BaEuIrZn6 (P3m1) by LDA+U => density of states within about 0.2 eV of the Fermi level 0.498 states/eV per atom, spin polarisation near the Fermi level 3.45 %, largest spin moment on one atom 6.737 μB
intermetallic Mn4NiIn5 (P4/mmm) by LAK => density of states within about 0.2 eV of the Fermi level 0.565 states/eV per atom, spin polarisation near the Fermi level -44.81 %, largest spin moment on one atom 3.968 μB
Ba2SrWO6 (barium strontium tungsten oxide) (C2/m), +2.25% biaxial strain in the (010) plane by DFT-LDA => energy relative to the unstrained cell 10.24 meV/atom, mean in-plane stress, positive in tension 4.587 GPa
CaB2S4 (I4/m) by PET-MAD-S 1.6 (machine-learned potential) (remark: without LO-TO splitting) => highest zone-center phonon 811 cm⁻¹
Li2CdGeSe3Te (Cm) by r2SCAN meta-GGA => calculated band gap 1.45 eV
Lu3NiGa2Ge3 (lutetium nickel gallium germanide) (P-62m) by PET-OMat-S (machine-learned potential) => formation energy -0.57 eV per atom
intermetallic W2Pt2AlCu (P21/m), -1% biaxial strain in the (001) plane by r2SCAN meta-GGA => density of states within about 0.4 eV of the Fermi level 0.481 states/eV per atom, energy relative to the unstrained cell 2.987 meV/atom, mean in-plane stress, positive in tension -3.543 GPa
Ruddlesden–Popper Sr3Ti2O7 (I4/mmm), +0.75% biaxial strain in the (100) plane by r2SCAN meta-GGA => energy relative to the unstrained cell 1.257 meV/atom, mean in-plane stress, positive in tension 2.329 GPa
Li2Lu2Pd2PbSi (R3m) by DFT (PBEsol) => elastic Debye temperature 274.9 K
intermetallic Hf2FeCu (P4/mmm) by HSE06 hybrid DFT => calculated band gap 0.00 eV
intermetallic AuAg2 (Immm) by PBEsol+D3+SOC => density of states within about 0.2 eV of the Fermi level 0.262 states/eV per atom, mean Fermi velocity 11.47 10⁵ m/s
UBi2O6 (P-3m1), +0.5% biaxial strain in the (0001) plane by r2SCAN meta-GGA (remark: without LO-TO splitting) => highest zone-center phonon 642 cm⁻¹
In2Al3PAs4 (Imm2), +3% biaxial strain in the (001) plane, other dimensions held by DFT (PBEsol) => lowest optical phonon at the zone centre (negative if imaginary) 50.67 cm⁻¹
MgHg3S2TeSe (Pm) by PET-OMat-S (machine-learned potential) => shear modulus (Hill average) 13.95 GPa, Young's modulus (Hill average) 37.68 GPa, Poisson's ratio (Hill average) 0.350, longitudinal speed of sound in a polycrystal 3.088 km/s, transverse speed of sound in a polycrystal 1.482 km/s, elastic Debye temperature 160.9 K
TlVF6 (thallium vanadium fluoride) (R-3) by DFT (PBEsol) (remark: doubtful) => electron effective mass 3.50 electron masses
intermetallic TiCuAg3Al (Amm2) by SOGGA => formation energy -0.08 eV per atom